Computed values

## CaICl (Pnma)
r2SCAN+rVV10 results
average atomic basin volume of calcium from Bader analysis: 13.9 Å3
average atomic basin volume of iodine from Bader analysis: 53.2 Å3
average atomic basin volume of chlorine from Bader analysis: 34.4 Å3

## Ca2CoIr2 (Immm)
DFT-r2SCAN results
average atomic basin volume of calcium from Bader analysis: 13.6 Å3
average atomic basin volume of cobalt from Bader analysis: 17.8 Å3
average atomic basin volume of iridium from Bader analysis: 27.4 Å3

## Ni2In3 (P-3m1)
DFT-r2SCAN results
average atomic basin volume of nickel from Bader analysis: 14.6 Å3
average atomic basin volume of indium from Bader analysis: 19.6 Å3

## ZnTc2O8 (P-3m1)
r2SCAN+rVV10 results
average atomic basin volume of zinc from Bader analysis: 8.3 Å3
average atomic basin volume of technetium from Bader analysis: 10.9 Å3
average atomic basin volume of oxygen from Bader analysis: 16.8 Å3